Computed values

compound & symmetry & case & method & remark & isotropic ³¹P hyperfine coupling constant [MHz] & dipolar ³¹P hyperfine coupling T (A∥ = A_iso + 2T) [MHz] \\
\hline
InP & - & Mg on the In site paired with a P monovacancy, charge +1, spin 1/2, about C3v symmetry, nucleus: P with 4 In at 2.52 to 2.59 Å, 2.52 Å from the atom with the most spin, mean of 6 alike & DD-PBE0 on HSE06 geometries & this charge is never the stable one; the isotropic part lacks core polarization & 10.5 & 5.51 \\
GaP & - & Cd on the Ga site paired with Cd on the Ga site, charge -1, spin 1/2, about C2v symmetry, nucleus: P with 3 Ga at 2.33 to 2.35 Å and 1 Cd at 2.53 Å, 3.92 Å from the atom with the most spin, mean of 2 alike & HSE & the isotropic part lacks core polarization & 76.5 & 48.4 \\
3C-SiC & F-43m, no. 216 & P on the Si site paired with a Si monovacancy, 3C polytype, charge -1, spin 1, about Cs symmetry, nucleus: P with 4 C at 1.70 to 1.85 Å, part of the defect, 3.71 Å from the atom with the most spin & HSE & the isotropic part lacks core polarization & 0.29 & 0.55 \\